Crystal & Symmetry & System & Method & Remark & Result \\
\hline
iPrOH adsorbed on a free monolayer of WSe2 & - & coverage 0.66 × 10¹⁴ cm⁻², molecular state & RPBE-D3//r2SCAN+rVV10 & not checked against measurements & adsorption energy, defined as E(adsorbate/surface) − E(surface) − E(free adsorbate) -0.37 eV \\
m-hafnia & - & Ni replacing Hf, charge +2, spin 1, about C1 symmetry, nucleus: Hf with 7 O at 2.01 to 2.28 Å, 4.04 Å from the atom with the most spin & DD-PBE0 on HSE06 geometries & a lower, rearranged state exists & site spin magnetisation (Voronoi-cell integration) -0.013 electrons \\
non-crystalline InGaZnO$_{4}$ & - & O atom (bonded to 1 In and 2 Ga; to 1 In, 2 Ga and 1 Zn without the defect; 2.53 Å from the defect) at an O vacancy holding one H (charge +1; as H on metal; the missing O was bonded to 1 In, 1 Ga and 1 Zn; nearest metals Zn at 1.9 Å, Ga at 2.0 Å, In at 2.2 Å, Ga at 2.6 Å and Ga at 2.9 Å) & r2SCAN meta-GGA & such values missed their lab check; a learned potential made the glass & C_Q(¹⁷O) 4.96 MHz; EFG asymmetry parameter η 0.74 \\
neutral Fe atom interacting with a neutral Te atom in vacuum & - & lowest electronic state found, head-on collision, vs. center-of-mass energy & scalar-relativistic CCSD(T) & not checked against measurements & closest-approach distance at 3000 eV 0.4444 angstrom \\
Cd-substituted wurtzite ZnO (4.17% cation-site substitution) & - & fully relaxed, single Zn$_{46}$Cd$_{2}$O$_{48}$ SQS & HSE06 hybrid DFT & this method missed its lab check & computed E$_{g}$ (counting any defect levels) 2.42 eV \\
amorphous indium-gallium-magnesium oxide with a cation ratio of In:Ga:Mg = 1:1:1 & - & - & DD-PBE0 & a learned potential made the glass; not checked against measurements & optical dielectric constant 3.33 \\
substitutional N on the O site in amorphous In-Ga-O (In:Ga = 1:2) & - & at an O site originally bonded to Ga at 1.79 Å, Ga at 1.83 Å & DD-PBE0 & a learned potential made the glass; not checked against measurements, and a related check on crystals missed; a single hole may be bound too weakly; one site in one model & effective Hubbard correlation energy U of the defect -0.21 eV \\
rutile titanium dioxide & P4$_{2}$/mnm, No. 136 & Ag replacing Ti, μ$_{tot}$(q = -1) = 0 μB, μ$_{tot}$(q = -2) = 1 μB, q = -2 in a metastable atomic configuration & HSE06 + one-dimensional multiphonon theory & the spin is unsure; a lower electronic state was found; depends on the cell's size; the host also self-traps holes; other routes probably dominate; such values missed their lab check badly, and real capture can be far faster & hole capture cross section by direct multiphonon emission at 300 K for the defect in charge state -2 3.3e-17 cm²; hole capture cross section by direct multiphonon emission at 150 K for the defect in charge state -2 5.4e-17 cm²; hole capture cross section by direct multiphonon emission at 450 K for the defect in charge state -2 2.5e-17 cm²; hole capture coefficient C$_{p}$ at 300 K by direct multiphonon capture, initial charge state -2 2.4e-10 cm³/s; thermal activation energy of σ$_{p}$ near 300 K, hole capture by the defect in charge state -2 -0.02 eV \\
pristine α-Al$_{2}$O$_{3}$(0001) & - & ordered monolayer of the phosphonic acid C12H24F3O3P (R-PO(OH)2 → RPO3H* + H*, R = 12,12,12-trifluorododecyl, H* on a surface anion), 2.56 × 10¹⁴ molecules/cm², 1 per cell & rev-vdW-DF2 & protons moved, so the layer isn't quite the equation's product; includes a rearrangement of the surface & tail gauche bond count 0 per cell; number of adsorbate–surface bonds averaged over the molecules 3 per molecule; average O–Al bond length (molecule–surface) 1.82 angstrom \\
substitutional Al on Ni sites at the Σ27 (1 -4 1)/(-11 -4 5) asymmetric grain boundary (35.4°) of CsCl-type NiAl & - & lowest-energy of the configurations sampled, 3.83 antisite atoms nm⁻² & LAK + Landauer transport & the same calculation in r2SCAN missed its lab check on pure metals' clean boundaries & specific resistance 0.985 fΩ m²; mean electron reflectance with the (1 -4 1) grain as the incident side 49.4 %; mean electron reflectance with the (-11 -4 5) grain as the incident side 50.7 %; Landauer–Büttiker conductance per unit area 0.5074 ×10¹⁵ S/m² \\
dried amorphous SiO$_{2}$ substrate with exposed, strained silicon sites and 1.4 × 10¹⁴ free OH groups per cm² & - & Cl atom (bonded to Al; one of 3 alike) of intact adsorbed AlCl3, adsorbed at a surface density of 0.69 × 10¹⁴ per cm² & PBEsol ΔSCF on r2SCAN+rVV10 geometries & its lab check passed, but had no case like this; one small patch, and a learned potential made the glass; the surface is metastable, as it has a lower form; at best metastable, as a reacted form is lower & Cl 2p3/2 binding energy (referenced to the vacuum level of the adsorbate-free surface, calibrated to one measured line) 204.52 eV \\
Sr-doped orthorhombic Pbcn HfO$_{2}$ with 3.12% of cation sites doped and charge-compensating O vacancies on 1.56% of O sites & - & fully relaxed, single Hf$_{31}$SrO$_{63}$ SQS & r2SCAN+rVV10 & - & average QTAIM atomic charge of Sr 1.61 e; average QTAIM atomic charge of Hf 2.73 e; average QTAIM atomic charge of O -1.37 e \\
interfacial S in the Cu(111)/TaN(111) coincidence cell (rocksalt TaN terminated by Ta) & - & Γ = 1/0.72 atoms/nm², 13:9 interface supercell, twisted by 13.9°, TaN lattice strained -2.3% and -2.3% & RPBE & the same calculation in r2SCAN missed its lab check; an idealized interface, with no sites tried inside the TaN; the partner has distorted; the conductor would break within itself first & Rice-Wang embrittlement energy per solute atom, signed negative for embrittlers and positive for cohesion enhancers, solute ending up on the TaN fracture surface -3.31 eV \\
ruthenium thermal ALD on the Ru(0001) surface by alternating Ru(CH$_{2}$CHCHCH$_{2}$)(CO)$_{3}$ and H$_{2}$O pulses & - & doses: 10 Pa for 2 s then 100 Pa for 10 s, with 5 s purges & a mean-field microkinetic model on optB88-vdW//rev-vdW-DF2 (worse than guessing on published processes) & this model missed its lab check; the precursor already loosens a ligand as it lands; the model has no sink for the precursor's carbon, so any that stays limits growth & low-temperature edge of the ALD window for temperatures scanned from 50 to 400 °C 325 °C \\
copper & Fm-3m, No. 225 & non-close-packed step running along [11-2] on the (111) surface, unreconstructed, monatomic step, from vicinal (132), terrace width 5.0 Å & DFT (PBEsol) & such dipoles came out smaller than the few measured ones & step-edge dipole p$_{step}$ per unit cell along the step (positive if the work function drops) 0.255 D \\
reaction iPr-dad* → CH3CH(CH3)NCHCNCH(CH3)CH3* + H* on Si-terminated CoSi2(111) & - & iPr-dad: 1,4-diisopropyl-1,4-diazabutadiene & r2SCAN+rVV10//rev-vdW-DF2 & the same calculation in rev-vdW-DF2 missed its lab check; the barrier may be too low, as DFT didn't follow the whole path & E$_{a}$ from the adsorbed reactant 0.65 eV; E$_{a}$,app (from the gas-phase reactant) -2.41 eV \\